Task: estimate the r2SCAN+rVV10 result for YPtTiTe5 (C2/m) (remark: the magnetic order is undecided).
Answer: site magnetic moment (max.) 0.93 μB, μ_0M_s 0.05 T, abs((N_↑ − N_↓)/(N_↑ + N_↓)) at EF 17 % and energy gain of the FM state over the most stable alternative spin configuration 2 meV per magnetic atom

Q: What does r2SCAN+U give for orthorhombic BaYNiO4 (Pnma, #62) (remark: the magnetic order is undecided)?
A: The site magnetic moment (max.) is 1.53 μB, the μ_0M_s is 0.13 T and the energy gain of the FM state over the most stable alternative spin configuration is 0.0 meV per magnetic atom.

Task: estimate the r2SCAN+rVV10 result for orthorhombic Mg2CoSe3 (Pmm2, #25).
Answer: site magnetic moment (max.) 2.21 μB, μ_0M_s 0.00 T, abs((N_↑ − N_↓)/(N_↑ + N_↓)) at EF 0.00 % and energy gain of the FM state over the most stable alternative spin configuration -182 meV per magnetic atom

Q: What does r2SCAN give for orthorhombic Sr2IrSiSe6 (Cmmm, #65)?
A: The site magnetic moment (max.) is 0.29 μB, the μ_0M_s is 0.00 T, the abs((N_↑ − N_↓)/(N_↑ + N_↓)) at EF is 0.00 % and the energy gain of the FM state over the most stable alternative spin configuration is -9 meV per magnetic atom.

Task: estimate the r2SCAN result for monoclinic OsTcTe4 (P21/c, #14).
Answer: site magnetic moment (max.) 0.88 μB, μ_0M_s 0.08 T, abs((N_↑ − N_↓)/(N_↑ + N_↓)) at EF 87 % and energy gain of the FM state over the most stable alternative spin configuration 5 meV per magnetic atom

Task: estimate the r2SCAN+U result for Y2Mn2O5 (Cm).
Answer: site magnetic moment (max.) 4.10 μB, μ_0M_s 0.00 T and energy gain of the FM state over the most stable alternative spin configuration -41 meV per magnetic atom

Task: estimate the r2SCAN result for orthorhombic Ti2TaMn3Ge3 (Amm2, #38).
Answer: site magnetic moment (max.) 3.34 μB, μ_0M_s 0.69 T, abs((N_↑ − N_↓)/(N_↑ + N_↓)) at EF 10 % and energy gain of the FM state over the most stable alternative spin configuration 120 meV per magnetic atom

Q: What does HSE06 give for monoclinic CrS (P21/c, #14)?
A: The site magnetic moment (max.) is 3.40 μB and the μ_0M_s is 0.00 T.
When CrS (C2/c) is measured, the ordered moment is 3.4 μB (for Cr, 77 K).

Task: estimate the r2SCAN+U+rVV10 result for monoclinic Ni3SnO5 (C2, #5).
Answer: site magnetic moment (max.) 1.67 μB, μ_0M_s 0.00 T and energy gain of the FM state over the most stable alternative spin configuration -42 meV per magnetic atom

Task: estimate the r2SCAN+U result for cubic FeSc3O6 (Ia-3, #206).
Answer: site magnetic moment (max.) 4.05 μB, μ_0M_s 0.00 T and energy gain of the FM state over the most stable alternative spin configuration -4 meV per magnetic atom

Task: estimate the r2SCAN+rVV10 result for trigonal Ni2HfZrS6 (P312, #149).
Answer: site magnetic moment (max.) 1.35 μB, μ_0M_s 0.00 T and energy gain of the FM state over the most stable alternative spin configuration -102 meV per magnetic atom

Task: estimate the r2SCAN+rVV10 result for orthorhombic TiRu2O7 (Pnma, #62).
Answer: site magnetic moment (max.) 1.04 μB, μ_0M_s 0.00 T and energy gain of the FM state over the most stable alternative spin configuration -143 meV per magnetic atom